Simulation summary

## CH2CH* + O* → CH2C* + OH* on Mo(321)
RPBE//rev-vdW-DF2 results
Ea relative to separately adsorbed reactants: 1.15 eV

## CH2CCH2* + O* → CH2CCH* + OH* on Ru(0001)
RPBE//rev-vdW-DF2 results
Ea relative to separately adsorbed reactants: 1.44 eV